Computed values

1. Ca2Ga2O5 in Ima2, orthorhombic: r²SCAN shifted to the HSE06 gap static refractive index n(0) 1.84, high-frequency dielectric constant 3.40, index of refraction n for 589 nm light 1.87, birefringence Δn at long wavelengths 0.026, refractive-index anisotropy at 589 nm 0.028, V-number 42
2. Co4(C2O4)(PO4)2·2H2O in P21/c, monoclinic: r²SCAN+U+rVV10 shifted to the HSE06 gap static refractive index n(0) 1.72, high-frequency dielectric constant 2.94, index of refraction n for 589 nm light 1.74, birefringence Δn at long wavelengths 0.086, refractive-index anisotropy at 589 nm 0.093, V-number 46
3. HgMn2SnCl8 in P2/m, monoclinic: r²SCAN+U+rVV10 shifted to the HSE06 gap static refractive index n(0) 2.03, high-frequency dielectric constant 4.11, index of refraction n for 589 nm light 2.12, birefringence Δn at long wavelengths 0.020, refractive-index anisotropy at 589 nm 0.029, direct optical absorption onset E_onset at 1 μm⁻¹ 2.91 eV
4. C8H8BrClO in P21/c: r²SCAN+rVV10 shifted to the HSE06 gap static refractive index n(0) 1.75, high-frequency dielectric constant 3.07, index of refraction n for 589 nm light 1.79, birefringence Δn at long wavelengths 0.251, refractive-index anisotropy at 589 nm 0.277, V-number 28
5. C19H11Cl2MnN3 in P-1, triclinic: r²SCAN+rVV10 shifted to the HSE06 gap static refractive index n(0) 1.93, high-frequency dielectric constant 3.73, index of refraction n for 589 nm light 2.03, birefringence Δn at long wavelengths 0.584, refractive-index anisotropy at 589 nm 0.701, direct optical absorption onset E_onset at 1 μm⁻¹ 3.14 eV
6. C26H22Br2N2O2 in P-1, triclinic: r²SCAN+rVV10 shifted to the HSE06 gap static refractive index n(0) 1.90, high-frequency dielectric constant 3.60, index of refraction n for 589 nm light 2.00, birefringence Δn at long wavelengths 0.366, refractive-index anisotropy at 589 nm 0.424, V-number 8.9
7. Rb2NaScAt6 in Fm-3m, cubic: r²SCAN+rVV10 shifted to the HSE06 gap static refractive index n(0) 2.06, high-frequency dielectric constant 4.23, index of refraction n for 589 nm light 2.19, V-number 9.1, direct optical absorption onset E_onset at 1 μm⁻¹ 3.04 eV, calculated optical absorption onset relative to E_g 0.13 eV
8. CsAtF in I4/mmm, tetragonal: r²SCAN+rVV10 shifted to the HSE06 gap static refractive index n(0) 1.93, high-frequency dielectric constant 3.74, index of refraction n for 589 nm light 2.03, birefringence Δn at long wavelengths 0.534, refractive-index anisotropy at 589 nm 0.657, direct optical absorption onset E_onset at 1 μm⁻¹ 2.60 eV
9. Na2AgMnCl5 in Cmc21: r²SCAN+U shifted to the HSE06 gap static refractive index n(0) 1.72, high-frequency dielectric constant 2.96, index of refraction n for 589 nm light 1.75, birefringence Δn at long wavelengths 0.031, refractive-index anisotropy at 589 nm 0.034, V-number 39
10. C10H5IO3 in P-1, triclinic: r²SCAN+rVV10 shifted to the HSE06 gap static refractive index n(0) 1.96, high-frequency dielectric constant 3.82, index of refraction n for 589 nm light 2.06, birefringence Δn at long wavelengths 0.574, refractive-index anisotropy at 589 nm 0.699, V-number 10
11. C22H12N2O2S in P-1: r²SCAN+rVV10 shifted to the HSE06 gap static refractive index n(0) 2.16, high-frequency dielectric constant 4.65, index of refraction n for 589 nm light 2.93, birefringence Δn at long wavelengths 0.777, refractive-index anisotropy at 589 nm 1.834, direct optical absorption onset E_onset at 1 μm⁻¹ 1.60 eV
12. Sr3ZrF10 in Cmcm, orthorhombic: r²SCAN shifted to the HSE06 gap static refractive index n(0) 1.52, high-frequency dielectric constant 2.32, index of refraction n for 589 nm light 1.53, birefringence Δn at long wavelengths 0.024, refractive-index anisotropy at 589 nm 0.025, V-number 97
13. CsRb2HgH5 in I4/mcm, tetragonal: r²SCAN shifted to the HSE06 gap static refractive index n(0) 1.77, high-frequency dielectric constant 3.15, index of refraction n for 589 nm light 1.83, birefringence Δn at long wavelengths 0.031, refractive-index anisotropy at 589 nm 0.034, V-number 20
14. La2MgNbO6 in P21/c, monoclinic: r²SCAN shifted to the HSE06 gap static refractive index n(0) 2.25, high-frequency dielectric constant 5.07, index of refraction n for 589 nm light 1.72, birefringence Δn at long wavelengths 0.108, refractive-index anisotropy at 589 nm 0.324, direct optical absorption onset E_onset at 1 μm⁻¹ 1.75 eV
15. NaInOSe in Pmc21, orthorhombic: r²SCAN shifted to the HSE06 gap static refractive index n(0) 2.03, high-frequency dielectric constant 4.11, index of refraction n for 589 nm light 2.14, birefringence Δn at long wavelengths 0.187, refractive-index anisotropy at 589 nm 0.231, V-number 10
16. K7SrBi2B15O30 in R32: r²SCAN shifted to the HSE06 gap static refractive index n(0) 1.59, high-frequency dielectric constant 2.54, index of refraction n for 589 nm light 1.61, birefringence Δn at long wavelengths 0.004, refractive-index anisotropy at 589 nm 0.004, V-number 46